Simulation summary

[r2SCAN] BaYGe2 in C2/m: density = 5.47 g/cm³, energy above competing phases = 39 meV/atom, cohesive energy = 4.29 eV/atom, states at Fermi level = 0.42 per eV per atom
[r2SCAN+rVV10] Cu3SiTe in P1: density = 6.34 g/cm³, energy above competing phases = 88 meV/atom, cohesive energy = 3.95 eV/atom, states at Fermi level = 0.22 per eV per atom
[r2SCAN] ErY3Cu4Ge4 in P63mc: density = 7.15 g/cm³, energy above competing phases = 3 meV/atom, states at Fermi level = 0.27 per eV per atom
[r2SCAN+rVV10] K5Ti6Te12 in C2/m: density = 4.79 g/cm³, energy above competing phases = 15 meV/atom, cohesive energy = 3.80 eV/atom, states at Fermi level = 0.20 per eV per atom
[r2SCAN] MgZnAlNbO6 in R3: density = 5.04 g/cm³, cohesive energy = 5.77 eV/atom
[r2SCAN] Sc4ZrN2 in P2_1/m: density = 4.19 g/cm³, energy above competing phases = 26 meV/atom, cohesive energy = 5.72 eV/atom, states at Fermi level = 0.53 per eV per atom
[r2SCAN] ZnAlN in R3m: density = 4.67 g/cm³, energy above competing phases = 158 meV/atom, cohesive energy = 4.21 eV/atom, states at Fermi level = 0.13 per eV per atom
[r2SCAN+rVV10] Rb6S5F2 in P1: density = 3.22 g/cm³, cohesive energy = 3.29 eV/atom
[r2SCAN] SrIn2Bi in P4/mmm: density = 7.24 g/cm³, energy above competing phases = 81 meV/atom, cohesive energy = 2.70 eV/atom, states at Fermi level = 0.41 per eV per atom
[r2SCAN] In2Ga3N5 in Pna21: density = 6.55 g/cm³, energy above competing phases = 17 meV/atom, cohesive energy = 4.14 eV/atom
[r2SCAN] Co4Ni8Zn3Ga in Pm-3m: density = 8.89 g/cm³, energy above competing phases = 110 meV/atom, cohesive energy = 4.02 eV/atom, states at Fermi level = 0.51 per eV per atom
[r2SCAN] K14(Se3)(PO4)4 in P1: density = 2.79 g/cm³, cohesive energy = 4.28 eV/atom
[r2SCAN] Ba3YInSb4 in Pnma: density = 5.36 g/cm³, energy above competing phases = 91 meV/atom, cohesive energy = 3.63 eV/atom
[r2SCAN] ScRu3Au in Pmma: density = 11.67 g/cm³, energy above competing phases = 79 meV/atom, cohesive energy = 5.58 eV/atom, states at Fermi level = 0.62 per eV per atom
[r2SCAN+rVV10] Co3MnSe4 in P-4m2: density = 5.26 g/cm³, energy above competing phases = 35 meV/atom, cohesive energy = 4.08 eV/atom
[r2SCAN] Ba2Fe3IrAs4 in P2: density = 7.31 g/cm³, cohesive energy = 4.32 eV/atom, states at Fermi level = 0.523 per eV per atom